We ran DFT (r2SCAN) on Y8InSe4(101) surface (I4/m) (3.8 Å film) and found that its density of states within about 0.2 eV of the Fermi energy is 0.979 states/eV per atom.

We ran DFT (PBEsol) on a neutral Y vacancy defect in YNi4Sb2 (P42/mnm) (28-atom cell, from the pure elements) and found that its formation energy is 2.72 eV.

We ran DFT (PBEsol) on IrRh8(001) surface (I4/mmm) (5.7 Å film) and found that its surface energy per unit area is 2.87 J m-2.

When ZrAgAl(100) surface (Cmcm) (9.3 Å film) is calculated with DFT (r2SCAN), the calculated band-gap energy is 0.00 eV.

We ran DFT (PBEsol) on LaPt4CuGa2(11-20) surface (R-3m) (8.5 Å film) and found that its density of states within about 0.2 eV of the Fermi energy is 0.549 states/eV per atom.

We ran r2SCAN+SOC on PdHg(110) surface (P213) (11.0 Å film) and found that its density of states within about 0.2 eV of the Fermi energy is 0.336 states/eV per atom.

We ran DFT (PBEsol) on a Ni substitutional on Co in TaRuCoAl (F-43m) (1 in 8) and found that its density of states within about 0.4 eV of the Fermi energy is 0.627 states/eV per atom, its spin polarisation near the Fermi level is 25.21 %, its net spin magnetisation per cell is 5.823 μ_B and its maximum local spin moment is 0.812 μ_B.

When Co4PdAl5(101) surface (P4/mmm) (5.5 Å film) is calculated with hybrid DFT (HSE06), the WF is 4.18 eV.

We ran DFT (r2SCAN) on KNa2VO4(100) surface (I-42m) (14.3 Å film) and found that its surface energy per unit area is 0.57 J m-2.

When a Cd substitutional on Mg in MgMoRh2 (P4/mmm) (1 in 8) is calculated with hybrid DFT (HSE06), the density of states within about 0.4 eV of the Fermi energy is 0.522 states/eV per atom.

We ran DFT (PBEsol) on ScHfIrPd (F-43m) and found that its wavenumber of the lowest-lying optical phonon at the Brillouin zone centre (negative if imaginary) is 92.06 cm⁻¹.

We ran DFT-LDA on the (0001) surface of Cr3C2 (R-3c) (9.1 Å film) and found that its surface energy per unit area is 3.53 J m-2.

When Ca5Zn4Ga(101) surface (P4/mmm) (7.1 Å film) is calculated with hybrid DFT (HSE06), the calculated band-gap energy is 0.00 eV.

We ran PET-MAD-S 1.6+D3(BJ) (machine-learned potential) on ThNAt (P4/nmm) and found that its single-crystal elastic constant C44 is 12.65 GPa and its ν_H is 0.202.

We ran r2SCAN+D3(BJ) on the (110) surface of CrB-type YGe (Cmcm) (3.9 Å film) and found that its surface energy per unit area is 1.84 J m-2.

We ran DD-RSH-CAM on a neutral N vacancy defect in MnN2Cl2 (C2/m) (35-atom cell) (remark: not the ground state) and found that its calculated width of the largest electronic gap close to E_F is 8.115 eV, its calculated ε(lowest unoccupied) − ε(highest occupied) is 8.115 eV, its net spin magnetisation per cell is 38 μ_B and its maximum local spin moment is 4.715 μ_B.

We ran rMS-RPBEl on La2AgSn2(100) surface (P4/mbm) (11.4 Å film) (remark: doubtful: it includes the strain energy of another functional's geometry) and found that its surface energy per unit area is 0.88 J m-2.

When NbCu2Ga (P4/mmm) is calculated with DFT (r2SCAN), the unit-cell parameter a is 2.823 angstrom, the unit cell dimension c is 6.985 angstrom, the ρ is 8.644 g/cm³, the mean NN distance is 2.599 angstrom and the mean Ga–neighbor distance (12 nearest neighbors) is 2.636 angstrom.

We ran r2SCAN+SOC on ScHfIrCo (F-43m) and found that its density of states within about 0.2 eV of the Fermi energy is 0.310 states/eV per atom, its maximum local spin moment is 1.493 μ_B and its largest single-atom μ_orb (magnitude) is 0.045 μ_B.

When Ti6V2FePt3N3 (C2/m) is calculated with hybrid DFT (HSE06), the maximum local spin moment is 2.837 μ_B.

When Mo3IrPt2(001) surface (P2/m) (13.3 Å film) is calculated with DFT-LDA, the WF is 5.20 eV.

When the (110) surface of Fe5GaAl4 (P4/mmm) (4.0 Å film) is calculated with DFT (r2SCAN), the density of states within about 0.2 eV of the Fermi energy is 0.469 states/eV per atom, the spin polarisation near the Fermi level is 9.36 % and the maximum local spin moment is 2.817 μ_B.

When TiSi2C3 (P3m1) is calculated with DFT (PBEsol), the formation energy per atom is -0.14 eV atom⁻¹.

We ran DFT (r2SCAN) on antifluorite potassium polonide (remark: doubtful) and found that its hole conductivity effective mass (directional harmonic mean) is 2.275 m₀.

When Y3Au4Ga2(010) surface (C2/m) (9.0 Å film) is calculated with DFT (PBEsol), the density of states within about 0.2 eV of the Fermi energy is 0.608 states/eV per atom.

We ran SevenNet-0 (machine-learned potential) on Ni3AgAl4(11-20) surface (R3m) (4.1 Å film) (remark: doubtful: the cells may differ in a second way, such as a distortion that only some of them made, so their differences needn't come from the stated change) and found that its surface energy per unit area is 1.17 J m-2.

We ran DFT (PBEsol) on a neutral Sc vacancy defect (site 4 of 4) in Sc5In3N8 (Fmm2) (32-atom cell) (remark: doubtful: the moment doesn't fit the electron count, so bands are partly filled on this k-mesh) and found that its calculated width of the largest electronic gap close to E_F is 1.591 eV and its calculated ε(lowest unoccupied) − ε(highest occupied) is 0.000 eV.

When tetragonal cesium superoxide(001) surface (10.7 Å film) is calculated with rev-vdW-DF2, the WF is 4.38 eV.

We ran DFT (r2SCAN) on Ru4CuAl5 (P4/mmm) and found that its formation energy per atom is -0.67 eV atom⁻¹.

We ran DFT (r2SCAN) on Si substituting for P in Sr2PAt (R-3m) (1 in 7) and found that its net spin magnetisation per cell is 0.997 μ_B and its maximum local spin moment is 0.198 μ_B.

When Ba3NiO4 (R-3c) is calculated with PBEsol+SOC, the maximum local spin moment is 1.249 μ_B and the largest single-atom μ_orb (magnitude) is 0.042 μ_B.

When Pd2Ag2Al(110) surface (I4/mmm) (6.1 Å film) is calculated with hybrid DFT (HSE06) (remark: doubtful), the density of states within about 0.2 eV of the Fermi energy is 0.209 states/eV per atom.